compound, space group, theory, energy width ΔE of the hyperbolic window [eV], ⟨ε_2^inter⟩ (800–2500 nm)
CuGa2, I4/mcm, r2SCAN meta-GGA, 0.00, 33
LaCuIn6, P4/mmm, r2SCAN meta-GGA, 0.00, 45